crystal & space group & functional & remark & result \\
\hline
rhombohedral K$_3$La$_3$TiS$_8$ & R$\bar{3}$m & r2SCAN+rVV10 & - & mean atoms-in-molecules (AIM) charge on K 0.81 e; mean atoms-in-molecules (AIM) charge on La 1.91 e; mean atoms-in-molecules (AIM) charge on Ti 1.93 e; mean atoms-in-molecules (AIM) charge on S -1.26 e \\
monoclinic SrCa$_2$F$_7$ & Cm & HSE06 & - & calculated minimum vertical gap between the valence and conduction bands 2.87 eV \\
orthorhombic LaPdPt & Imma & r2SCAN & - & occupation n_5d per Pt atom 8.9; DOS-weighted average of E − E$_F$ over occupied Pt 5d states -3.45 eV \\
orthorhombic Sr$_3$RhGe$_3$ & Cmcm & r2SCAN & - & mean atomic volume 25 Å³ per atom \\
triclinic KAcSn$_2$Cl$_8$ & P$\bar{1}$ & r2SCAN+rVV10 & - & shortest Sn–Cl bond length 2.53 angstrom; shortest Ac–Cl bond length 2.88 angstrom; shortest K–Cl bond length 3.07 angstrom \\
HfFe4Sb & F-43m & r2SCAN & - & occupation n_5p per Sb atom 3.7; DOS-weighted average of E − E$_F$ over occupied Sb 5p states -4.66 eV \\
orthorhombic Ba$_2$Zn$_2$In & Immm & r2SCAN & metallic, and in good metals electrons carry most of the heat & ratio of bulk to shear moduli (K/G) 1.87; longitudinal sound velocity 2.90 km s⁻¹; shear wave velocity 1.62 km s⁻¹; average sound velocity 1.81 km s⁻¹; Θ$_D$ 170 K; lower limit of lattice thermal conductivity 0.34 W m-1 K-1 \\
monoclinic MgMn$_2$(PO$_4$)$_2$ & C2 & HSE06 & - & maximum magnitude of the atomic-sphere moment μ(Mn) 4.28 μB \\
orthorhombic La$_2$Pd$_8$B & Amm2 & r2SCAN & - & shortest Pd–B bond length 2.04 angstrom; Pd–Pd nearest-neighbor distance 2.66 angstrom; shortest La–Pd bond length 2.94 angstrom \\
hexagonal HfAuZn & P$\bar{6}$m2 & r2SCAN & - & spectral extent of optical hyperbolicity 0.00 eV; absorptive part ε$_2$ of the interband dielectric function averaged from 800 to 2500 nm 25 \\
monoclinic Rb$_3$GaS$_3$ & C2/m & r2SCAN+rVV10 & - & enthalpy of formation -1.3 eV atom⁻¹ \\
hexagonal Y$_3$PdIn$_3$Ge$_2$ & P$\bar{6}$2m & r2SCAN & - & interband contribution to ε$_2$ at 0.5 eV 30; interband contribution to ε$_2$ at 0.75 eV 16; interband contribution to ε$_2$ at 1 eV 21; interband contribution to ε$_2$ at 1.25 eV 26; interband contribution to ε$_2$ at 1.5 eV 27; interband contribution to ε$_2$ at 2 eV 21 \\
rhombohedral K$_4$Er$_3$ScO$_8$ & R$\bar{3}$m & r2SCAN & - & ab-plane hole mass 1.4 m_0; effective mass of holes in the c direction 7.4 m_0 \\
tetragonal La$_2$Pd$_5$Cu$_2$ & P4/mmm & r2SCAN & - & L* value 75; a* coordinate in CIELAB color space 0.00; CIE 1976 b* coordinate 0.00; metric chroma C*$_{ab}$ 0.00 \\
tetragonal CaNb$_2$Rh$_3$ & P4/mmm & r2SCAN & - & mean atomic volume 18 Å³ per atom \\
orthorhombic GdPdIn$_2$ & Cmcm & r2SCAN & - & plasma frequency 3.79 eV; root-mean-square Fermi velocity 5.31 ×10⁵ m/s; ρλ 20.2 ×10⁻¹⁶ Ω m²; plasma frequency along the direction where it is lowest 3.49 eV; ω$_p$,max 3.95 eV; figure of merit ρλ along the optimal transport axis 18.8 ×10⁻¹⁶ Ω m² \\
monoclinic C$_5$H$_{12}$BaCl$_2$O$_{11}$P$_2$ & C2/m & r2SCAN+rVV10 & - & occupation n_3p per P atom 1.4; occupied P 3p band centre relative to the VBM -5.39 eV; occupation n_2p per O atom 4.9; occupied O 2p band centre relative to the VBM -2.85 eV; occupation n_3p per Cl atom 5.1; occupied Cl 3p band centre relative to the VBM -2.34 eV \\
rhombohedral Ra$_2$SrReO$_6$ & R$\bar{3}$ & r2SCAN & - & volume magnetization μ$_{0M}$ 0.072 T \\
monoclinic RbTl$_3$Pa$_2$Se$_6$ & C2/m & r2SCAN+rVV10 & - & shortest Pa–Se bond length 2.68 angstrom; shortest Tl–Se bond length 3.14 angstrom; shortest Rb–Se bond length 3.27 angstrom \\
trigonal Au$_{10}$Zn$_6$Ga & P$\bar{3}$1m & r2SCAN & - & absorptive part ε$_2$ of the interband dielectric function averaged from 800 to 2500 nm 50 \\
BiAt & C2/m & r2SCAN+rVV10 & - & mean atomic volume 42 Å³ per atom \\
orthorhombic S$_2$O$_6$I$_2$F$_2$ & P2$_1$2$_1$2$_1$ & r2SCAN+rVV10 & - & mean atoms-in-molecules (AIM) charge on S 4.03 e; mean atoms-in-molecules (AIM) charge on I 0.67 e; mean atoms-in-molecules (AIM) charge on O -1.33 e; mean atoms-in-molecules (AIM) charge on F -0.72 e \\
cubic V$_6$PdGa & Pm$\bar{3}$ & r2SCAN & - & bulk modulus 157 GPa \\
cubic Li$_2$YIn & Fm$\bar{3}$m & r2SCAN & - & interband contribution to ε$_2$ at 3 eV 23; interband contribution to ε$_2$ at 5 eV 9.8 \\
triclinic C$_{10}$H$_{10}$Cl$_6$CoN$_2$ & P$\bar{1}$ & r2SCAN+rVV10 & - & depth of the other spin channel's band edge below the valence band maximum 0.91 eV; onset of opposite-spin states above the bottom of the conduction band 0.02 eV \\
rhombohedral Ca$_5$Al$_9$ & R$\bar{3}$m & r2SCAN & - & N(E$_F$) 0.45 per eV per atom \\
trigonal MnPdPtO$_6$ & P$\bar{3}$1c & r2SCAN & - & enthalpy of formation -0.9 eV atom⁻¹ \\
monoclinic Li$_2$NiCo(PO$_4$)$_2$ & P2$_1$/m & r2SCAN+U & - & conduction-band density-of-states effective mass 20 m_0; effective density of states for electrons at T = 300 K 2.2e+21 per cm³; separation between the lowest conduction band and the next one of the same spin 0.00 eV; hole mass 4.9 m_0; density of states effective mass of holes 5.7 m_0; effective valence band density of states (300 K) 3.5e+20 per cm³ \\
rhombohedral KBa$_2$P & R3m & r2SCAN+rVV10 & - & magnetic moment at the K site 0.05 μB \\
monoclinic ScAm$_2$TaO$_6$ & P2$_1$/c & r2SCAN & - & hole mass 2° off the a-axis 5.3 m_0; hole effective mass m$_h$* at 2° from the (001) normal 13 m_0; m$_h$* (∥ b) 17 m_0 \\
Na3GaSe3 & P21/c & r2SCAN+rVV10 & - & occupation n_4s per Ga atom 1.0; occupied Ga 4s band centre relative to the VBM -6.78 eV; occupation n_4p per Ga atom 1.9; occupation n_4p per Se atom 4.9; occupied Se 4p band centre relative to the VBM -1.28 eV \\
monoclinic W$_2$Mo$_5$ & C2/m & r2SCAN & - & absorptive part ε$_2$ of the interband dielectric function averaged from 800 to 2500 nm 20 \\